- Zn(NC4H8)⁺ + Cl + 2e⁻ channel in electron ionization of gaseous ZnCl(NC4H8), ligand: pyrrolidino: CCSD(T)//ωB97X-D3(BJ) (remark: not checked against measurements) thermochemical threshold energy at 0 K 11.79 eV